DFT results

Compound  Case  Functional  Remark  Result
a free-standing (001) film of 2 cation layers cut from monoclinic (P21/c) Hf0.5Zr0.5O2  Hf and Zr in alternate planes, with 2 H2O taken up on each face per 27 Å² cell  HSE06 on r2SCAN+rVV10 geometries  not checked against measurements; sensitive to the arrangement of H  abs(E_vac(top face) − E_vac(bottom face)) 0.26 eV; ionization energy shift with respect to the bare film (referenced to the bulk band edge, average of both faces) -1.03 eV
freestanding HfO₂ membrane with (110) faces and 6 cation layers, derived from the tetragonal P42/nmc polymorph  indexed on a 3.6 × 3.6 × 5.2 Å cell, with 1 HCl taken up on each face per 26 Å² cell  LDA on r2SCAN+rVV10 geometries  not checked against measurements; the film left that phase as it relaxed, and what it became depends on the search; sensitive to the arrangement of H  abs(E_vac(top face) − E_vac(bottom face)) 0.00 eV
polar o-phase (Pca21) ZrO₂ (100) film with 6 layers of metal ions and vacuum on both sides  polar axis c, with 2 × (O replaced by NH) on each face per 26 Å² cell  PBEsol on r2SCAN+rVV10 geometries  not checked against measurements; sensitive to the arrangement of H  abs(E_vac(top face) − E_vac(bottom face)) 0.00 eV